Calculated properties

Calculations on gaseous IrHCpI(CO) with ωB97X-D3(BJ) yield a dipole moment of 5.81 D. With optB88-vdW//rev-vdW-DF2, we obtain for the reaction CH3C(CH2)CH3* + O* → CH3C(CH2)CH2* + OH* on W(110) (remark: the same calculation in rev-vdW-DF2 missed its lab check) an activation barrier from the separately adsorbed reactants of 1.42 eV. With PBE0-D3(BJ) on r2SCAN+rVV10 geometries, we obtain for the reaction Si-N + H2O → Si-OH + H-N of one molecule with one Si-N bond in amorphous SiOCN with 11 at.% H (Si40O40N18C10H14 model) (at one 1.73 Å bond picked as typical, with the attacked Si bonded to 2 O, 1 N and 1 C, and the leaving N to 3 Si at angles of 116° and 118° to the bond) (remark: the glass is a bond-switching model; the attacked bond doesn't fully break) a calculated gap of the cell at Γ (in the product) of 6.40 eV. With ωB97M-V//ωB97X-D3(BJ), we obtain for gaseous IrF2Cl2 (name: dichlorodifluoroiridium) (remark: not checked against measurements; a ground state's spin is unsure) an adiabatic ionization energy of 10.71 eV. Calculations on NbNiP2 (space group Pnma) (r2SCAN structure, axes b < a < c) with DFT-PBEsol yield a ballistic conductance per area (across the (111) plane) of 0.308 ×10¹⁵ S/m². Calculations on C_S in a puckered GeS single layer without substrate with r2SCAN+rVV10 (remark: an unsure charge correction; such values missed their lab check) yield a transition level above valence band (+2/+1) of -0.96 eV, a transition level below conduction band (+2/+1) of 2.94 eV and a transition level relative to the vacuum level (+2/+1) of -6.30 eV. Calculations on a C atom (in C5H9O2; bonded to H, O and 2 C) of reacted acetylacetone (enol) (turned into C5H9O2 (with H from the slab, on Si)) on silicon (100) surface in the 2×1 reconstruction with one hydrogen atom bonded to each dimer atom (coverage 0.85 per nm²) with r2SCAN ΔSCF on r2SCAN+rVV10 geometries (remark: not checked against measurements; other products may be lower) yield a core-level C 1s binding-energy shift (relative to C bonded to O and 2 C in gaseous Hacac, 1.25, 1.43 and 1.50 Å from its heavy neighbours) of -1.91 eV, an initial-state part of the C 1s shift (relative to C bonded to O and 2 C in gaseous Hacac, 1.25, 1.43 and 1.50 Å from its heavy neighbours) of -0.31 eV and a final-state (screening) part of the C 1s shift (relative to C bonded to O and 2 C in gaseous Hacac, 1.25, 1.43 and 1.50 Å from its heavy neighbours) of -1.60 eV. Calculations on the reaction O-[C8H11O2Si]* + Hf(NMe2)4 → O-Hf(NMe2)3* + [C8H11O2Si]NMe2 (Hf(NMe2)4 = tetrakis(dimethylamido)hafnium) at a full inhibitor layer of trimethoxy(phenyl)silane (bound by SiPh(OMe)3 + H* → SiC8H11O2* + CH4O; 2.1 per nm²) on amorphous SiO2 surface with an OH density of 4.1 nm⁻² (1.45 nm² cell, gas at 10 Pa) with transition-state theory on r2SCAN+rVV10 (remark: not checked against measurements; one patch of a glass that a learned potential made; the slab has a lower form; with estimated vibrations) yield a log10 of the net rate per site in s⁻¹, ignoring competing reactions (150 °C) of -13.9, a log10 of the net rate per site in s⁻¹, ignoring competing reactions (250 °C) of -12.6 and a log10 of the net rate per site in s⁻¹, ignoring competing reactions (350 °C) of -11.7. With r2SCAN on PBEsol geometries, we obtain for Al randomly substituted for Ti in Al3Ti intermetallic (space group I4/mmm) (D022 structure, 6.2 per 100 lattice sites, or 25% of the Ti sites) a density of states at the Fermi level of 0.40 states/(eV atom). Calculations on the gas-phase dissociation MoCl4(NCMe) → MoCl4 + MeCN (NCMe: acetonitrile) with ωB97M-V//ωB97X-D3(BJ) (remark: not checked against measurements) yield a bond dissociation energy at 0 K of 0.82 eV. With DFT (r2SCAN), we obtain for the Si_i defect in zinc indium gallium oxide ZnInGaO4 (space group R3m) (remark: the spin is unsure; a lower state may be missing; the guest may have taken a host atom's site) a unpaired electrons (charge +3) of 1. Calculations on the elementary step H2* → 2H* on Ru(0001) with an O precoverage of 11.8 × 10¹⁴ atoms/cm² (1.02 nm² cell) with harmonic transition-state theory on rev-vdW-DF2 (remark: this method missed its lab check on clean surfaces' barriers) yield a log10 of the backward rate constant in s⁻¹ (300 °C, per site at unit coverages) of 9.5 and a log10 of the reaction probability per collision from the gas (300 °C, if the layer doesn't block it) of -3.4.